Simulation summary

According to r²SCAN+rVV10, orthorhombic Cr3BS6 [Pnma] has a cell volume per atom of 16.2 Å³ per atom. At the r²SCAN level, tetragonal InCr2Ti [P4/nmm] shows a net spin moment of 0.00 μB/atom. According to r²SCAN+U, monoclinic V3SnO9 [Cc] has a computed band gap of 0.74 eV. At the r²SCAN level, triclinic Ga2Fe3Mn4 [P-1] shows a cell volume per atom of 13.4 Å³ per atom. According to r²SCAN+rVV10, triclinic Hg2OS [P-1] has a net spin moment of 0.00 μB/atom. According to r²SCAN+rVV10, tetragonal Cu3BiO4 [I4/mmm] has a net spin moment of 0.00 μB/atom. According to r²SCAN, hexagonal Hf3B [P-6m2] has an E_f of -0.40 eV atom⁻¹. According to r²SCAN, orthorhombic Ta3N4 [Pnnm] (remark: the magnetic order is undecided) has a net spin moment of 0.00 μB/atom. According to r²SCAN, tetragonal TiMn3N3 [P4/mmm] has a theoretical density of 5.92 g/cm3, a signed distance to the hull of all other phases (positive above) of 7 meV per atom, an E_coh of 5.07 eV atom⁻¹ and a density of states at the Fermi energy of 0.30 per eV per atom. According to r²SCAN, tetragonal Mg2Y2BaC3 [P4mm] has a theoretical density of 3.51 g/cm3, a signed distance to the hull of all other phases (positive above) of 156 meV per atom, an E_coh of 4.74 eV atom⁻¹ and a density of states at the Fermi energy of 0.54 per eV per atom. At the r²SCAN level, triclinic NbRuGaO6 [P-1] shows a max. atomic moment of 0.98 Bohr magnetons and a saturation magnetic polarisation Js of 0.00 T. According to r²SCAN, trigonal Fe4Ge3 [P-3m1] (remark: the magnetic order is undecided) has a net spin moment of 0.70 μB/atom.